Calculated properties

At the r2SCAN meta-GGA level, hcp magnesium (P6<sub>3</sub>/mmc) (uniaxial [11-20] strain of -2.4%) shows a λ of 0.224 and an electron mean free path at room temperature of 27.29 nm. Experiment gives unstrained Mg (P63/mmc) an electron–phonon coupling constant of 0.35.
According to r2SCAN meta-GGA, TiVGe2Si2 (C2) has a λ of 0.221 and an electron mean free path at room temperature of 12.62 nm.